compound  case  theory  remark  transition level above valence band of Si (+1/0) [eV]  transition level above valence band of Si (0/-1) [eV]
a Si dangling bond (backed by three O) near the interface of SiO2 on Si(001) under 1.5% biaxial tension  3.6 Å into the amorphous SiO2 from interface 2  TASK  one site in one model; one charge is only metastable; the same calculation in HSE06 missed its lab check  -0.41  1.63